Calculated properties

Formula & Symmetry & Functional & Formation enthalpy [eV per atom] \\
\hline
BaSc6Se9 & P-62m & r2SCAN & -2.00 \\
KMnS2 & Pnma & r2SCANh & -1.21 \\